DFT results

| crystal | symmetry | theory | mean atomic volume [A^3/atom] |
|---|---|---|---|
| Co3AlNi4 | P2/m | PET-OMat-S (machine-learned potential) | 11.1 |